DFT results

| formula | symmetry | case | theory | result |
|---|---|---|---|---|
| tetragonal Ta₅Rh₄Pd intermetallic | P4/mmm | (101) slab, 5.6 Å thin film | r2SCAN meta-GGA | mean nearest-neighbor separation 2.647 Å; distance between the top and bottom atomic planes of the slab 5.561 Å; shortest nearest-neighbor distance 2.594 Å |
| hexagonal Y₃Pt₂AgIn₃ intermetallic | P-62m | (10-10) slab, 20.0 Å thin film | r2SCAN meta-GGA | mean nearest-neighbor separation 2.867 Å; distance between the top and bottom atomic planes of the slab 18.50 Å; shortest nearest-neighbor distance 2.804 Å |
| tetragonal Zr₂AuAl₂ intermetallic | P4/mbm | (100) slab, 13.1 Å thin film | r2SCAN meta-GGA | mean nearest-neighbor separation 2.678 Å; distance between the top and bottom atomic planes of the slab 12.12 Å; shortest nearest-neighbor distance 2.523 Å |
| ZnInPS | R3m | (11-20) surface, 4.0 Å film | HSE06 hybrid DFT | mean nearest-neighbor separation 2.337 Å; distance between the top and bottom atomic planes of the slab 2.752 Å; shortest nearest-neighbor distance 2.284 Å |
| orthorhombic manganese cobalt boride (MnCo₃B₂) | Fmm2 | (110) slab, 7.2 Å thin film | r2SCAN meta-GGA | mean nearest-neighbor separation 2.030 Å; distance between the top and bottom atomic planes of the slab 6.346 Å; shortest nearest-neighbor distance 1.904 Å |
| monoclinic Al₃As₃In₂P₂(100) surface | C2 | 13.6 Å thin film | HSE06 hybrid DFT | mean nearest-neighbor separation 2.449 Å; distance between the top and bottom atomic planes of the slab 13.20 Å; shortest nearest-neighbor distance 2.348 Å |
| monoclinic PdNi₄ intermetallic | C2/m | (100) slab, 3.6 Å thin film | DFT (PBEsol) | mean nearest-neighbor separation 2.398 Å; distance between the top and bottom atomic planes of the slab 2.549 Å; shortest nearest-neighbor distance 2.367 Å |
| PtCu2 | - | (001) film, about 11 Å thick, with Ni for the outermost Cu | DFT (PBEsol) | mean nearest-neighbor separation 2.554 Å; vertical distance between the top and bottom atoms 9.155 Å; dNN between a substituted site and the rest of the film 2.521 Å |
| tetragonal PdIn₂ intermetallic | I4/mcm | (100) slab, 9.8 Å thin film | r2SCAN meta-GGA | mean nearest-neighbor separation 2.753 Å; distance between the top and bottom atomic planes of the slab 8.584 Å; shortest nearest-neighbor distance 2.744 Å |
| rhombohedral Ag₆Cu intermetallic | R-3m | (11-20) slab, 5.7 Å thin film | r2SCAN meta-GGA | mean nearest-neighbor separation 2.692 Å; distance between the top and bottom atomic planes of the slab 4.212 Å; shortest nearest-neighbor distance 2.431 Å |
| WReS4 | P-1 | sheet, 2 layers | r2SCAN+D3(BJ) | mean nearest-neighbor separation 2.382 Å; vertical distance between the top and bottom atoms 9.728 Å; mean interlayer d-spacing 6.193 Å |
| monoclinic lithium metaplumbate(010) surface | C2/c | 4.6 Å thin film | HSE06 hybrid DFT | mean nearest-neighbor separation 1.995 Å; distance between the top and bottom atomic planes of the slab 3.154 Å; shortest nearest-neighbor distance 1.931 Å |
| tetragonal Br₂Cl₄Cs₂Ge(100) surface | I4/mmm | 11.1 Å thin film | HSE06 hybrid DFT | mean nearest-neighbor separation 2.643 Å; distance between the top and bottom atomic planes of the slab 10.79 Å; shortest nearest-neighbor distance 2.275 Å |
| Sc4AsTe4 | C2/m | (010) surface, 4.0 Å film | r2SCAN meta-GGA | mean nearest-neighbor separation 2.704 Å; distance between the top and bottom atomic planes of the slab 3.379 Å; shortest nearest-neighbor distance 2.557 Å |
| tetragonal Sr₂MgZnBi₄ intermetallic | I-4m2 | (100) slab, 4.5 Å thin film | r2SCAN meta-GGA | mean nearest-neighbor separation 2.990 Å; distance between the top and bottom atomic planes of the slab 6.728 Å; shortest nearest-neighbor distance 2.735 Å |
| hexagonal CoSn₈ intermetallic | P-62m | (10-10) slab, 20.8 Å thin film | r2SCAN meta-GGA | mean nearest-neighbor separation 2.826 Å; distance between the top and bottom atomic planes of the slab 18.73 Å; shortest nearest-neighbor distance 2.685 Å |
| cubic HfZrRuCo intermetallic | F-43m | (110) slab, 4.5 Å thin film | r2SCAN meta-GGA | mean nearest-neighbor separation 2.585 Å; distance between the top and bottom atomic planes of the slab 2.372 Å; shortest nearest-neighbor distance 2.583 Å |
| tetragonal magnesium iridium germanide (MgIrGe) | P4/nmm | (100) slab, 8.2 Å thin film | r2SCAN meta-GGA | mean nearest-neighbor separation 2.527 Å; distance between the top and bottom atomic planes of the slab 6.876 Å; shortest nearest-neighbor distance 2.401 Å |
| rhombohedral C₂N₂TaZr₃(11-20) surface | R-3m | 6.4 Å thin film | r2SCAN meta-GGA | mean nearest-neighbor separation 2.144 Å; distance between the top and bottom atomic planes of the slab 4.763 Å; shortest nearest-neighbor distance 2.045 Å |
| tetragonal lutetium copper cobalt phosphide (LuCuCoP₂) | I-4m2 | (100) slab, 3.8 Å thin film | r2SCAN meta-GGA | mean nearest-neighbor separation 2.269 Å; distance between the top and bottom atomic planes of the slab 5.103 Å; shortest nearest-neighbor distance 2.107 Å |
| tetragonal HfTiAg₂ intermetallic | P4mm | (110) slab, 4.7 Å thin film | r2SCAN meta-GGA | mean nearest-neighbor separation 2.727 Å; distance between the top and bottom atomic planes of the slab 2.845 Å; shortest nearest-neighbor distance 2.697 Å |
| monoclinic Ag₂Al intermetallic | C2/c | (001) slab, 11.5 Å thin film | r2SCAN meta-GGA | mean nearest-neighbor separation 2.791 Å; distance between the top and bottom atomic planes of the slab 9.482 Å; shortest nearest-neighbor distance 2.785 Å |
| tetragonal WFe₂Al intermetallic | P4/mmm | (110) slab, 16.1 Å thin film | r2SCAN meta-GGA | mean nearest-neighbor separation 2.457 Å; distance between the top and bottom atomic planes of the slab 14.52 Å; shortest nearest-neighbor distance 2.361 Å |
| tetragonal Hf₂Au₃ intermetallic | P4/nmm | (100) slab, 3.5 Å thin film | r2SCAN meta-GGA | mean nearest-neighbor separation 2.686 Å; distance between the top and bottom atomic planes of the slab 3.456 Å; shortest nearest-neighbor distance 2.652 Å |
| tetragonal Mg₂Zr₂Ti intermetallic | I4/mmm | (110) slab, 4.3 Å thin film | r2SCAN meta-GGA | mean nearest-neighbor separation 2.866 Å; distance between the top and bottom atomic planes of the slab 2.044 Å; shortest nearest-neighbor distance 2.731 Å |
| hexagonal Mg₆RhBi₂ intermetallic | P-62m | (10-10) slab, 7.0 Å thin film | r2SCAN meta-GGA | mean nearest-neighbor separation 2.806 Å; distance between the top and bottom atomic planes of the slab 5.027 Å; shortest nearest-neighbor distance 2.616 Å |
| Y6C2NTe3 | - | (010) film, about 11 Å thick ({11-20} on the underlying hexagonal axes), with S for the outermost Te | DFT (PBEsol) | mean nearest-neighbor separation 2.473 Å; vertical distance between the top and bottom atoms 9.320 Å; dNN between a substituted site and the rest of the film 2.808 Å |
| tetragonal lanthanum nickel germanide (LaNiGe₃) | I4mm | (100) slab, 6.6 Å thin film | r2SCAN meta-GGA | mean nearest-neighbor separation 2.505 Å; distance between the top and bottom atomic planes of the slab 4.559 Å; shortest nearest-neighbor distance 2.248 Å |
| Zr2Ti2N3 | C2/m | (001) surface, 10.2 Å film | r2SCAN meta-GGA | mean nearest-neighbor separation 2.083 Å; distance between the top and bottom atomic planes of the slab 8.477 Å; shortest nearest-neighbor distance 1.947 Å |
| tetragonal HfTiNbSn intermetallic | P4mm | (110) slab, 4.9 Å thin film | r2SCAN meta-GGA | mean nearest-neighbor separation 2.765 Å; distance between the top and bottom atomic planes of the slab 3.225 Å; shortest nearest-neighbor distance 2.620 Å |
| monoclinic copper antimony disulfide(110) surface | C2/c | 4.9 Å thin film | DFT (PBEsol) | mean nearest-neighbor separation 2.274 Å; distance between the top and bottom atomic planes of the slab 3.238 Å; shortest nearest-neighbor distance 2.196 Å |
| monoclinic Ba₂PtPd intermetallic | P2₁/m | (100) slab, 11.4 Å thin film | r2SCAN meta-GGA | mean nearest-neighbor separation 2.951 Å; distance between the top and bottom atomic planes of the slab 9.095 Å; shortest nearest-neighbor distance 2.809 Å |